Within transition-state theory on ωB97M-V//r2SCAN+rVV10, the reaction O-H* + Ru(C6H6)(chd) → O-Ru(C6H6)(chd·H)* (Ru(C6H6)(chd) = (benzene)(1,3-cyclohexadiene)ruthenium) on β-Si3N4(0001) with 6.0 OH/nm² and 6.0 NH/nm² (1.50 nm² cell, gas at 10 Pa) (remark: r2SCAN+rVV10 missed its lab check on sticking probabilities; a lower path may exist; the saddle may be that of another motion; the slab has a lower form) is found to have an Arrhenius activation energy referenced to the adsorbed state at 250 °C of 0.84 eV, a lg(k/s⁻¹) for the reaction starting from the adsorbed state, 250 °C of 4.5, a base-10 logarithm of the reverse rate coefficient in s⁻¹ at 250 °C of 11.3 and a lg(r_f / s⁻¹) per site, reverse reaction excluded, T = 250 °C of -2.2.